Simulation summary

Compound, Method, d(O–H) of the new bond in the second product [angstrom], Mayer bond order of the new O-H bond in the second product, net charge on O in the second product from Hirshfeld population analysis [e]
the gas-phase abstraction SiH2I2 + O → SiHI2 + OH, ωB97X-D3(BJ), 0.98, 0.99, -0.17